Simulation summary

BaZrO3 (I4/mcm, No. 140), (110) slab, top layer BaO, then ZrO2, from the bulk band edges by r2SCAN meta-GGA → E_vac − E_VBM 4.0 eV
BaTeSe3 (Pnma, No. 62), (011) slab, top layer a half layer of Te, then Se, from the bulk band edges by r2SCAN+rVV10 → E_vac − E_VBM 5.4 eV
Nb2RuPtSn2 (I-42d, No. 122), (001) slab, top layer a half layer of RuPt, then Nb2Sn2, from the bulk band edges by r2SCAN meta-GGA → E_vac − E_VBM 4.7 eV
Ge(TeO3)2 (P21/c, No. 14), (010) slab, top layer O, then O, TeO and Ge, from the bulk band edges by HSE06 hybrid DFT → E_vac − E_VBM 9.0 eV